[DFT-LDA] Ba2TiNbO6 (P4/mmm, No. 123), (001) biaxial strain, ε = +2%: density of states within about 0.2 eV of the Fermi level = 0.223 states/eV per atom, energy relative to the unstrained cell = 12.71 meV/atom, mean in-plane stress, positive in tension = 7.538 GPa
[DFT (PBE)] Al5InWO12 (P1, No. 1), +1% biaxial strain in (001), no Poisson relaxation: mean distance to the nearest neighbour = 1.906 Å, shortest distance from Al to its first shell of neighbours = 1.846 Å, longest distance from Al to its first shell of neighbours = 2.134 Å